Computed values

Q: What does DFT-r2SCAN give for SrP4O11 [P2]?
A: The computed least direct gap is 5.71 eV.

Q: What does DFT-PBEsol give for half-Heusler TaIrGe?
A: The computed least direct gap is 1.61 eV.

Task: estimate the DFT-HSE06 result for Cs2InGaH4 [Pmma].
Answer: computed least direct gap 0.95 eV

Task: estimate the DFT-PBE result for Mg2Be3F10 [Pmm2].
Answer: computed least direct gap 7.07 eV

Q: What does DFT-HSE06 give for Li2ZnB2O5 [P1]?
A: The computed least direct gap is 6.25 eV and the density is 3.18 g/cm³.

Task: estimate the DFT-HSE06 result for LiCaBi [Pnma].
Answer: computed least direct gap 1.09 eV and density 5.45 g/cm³

Task: estimate the DFT-HSE06 result for As2S [C2/c].
Answer: computed least direct gap 1.78 eV

Task: estimate the r2SCAN+rVV10 result for K2AgF6 [I4/mmm].
Answer: computed least direct gap 0.49 eV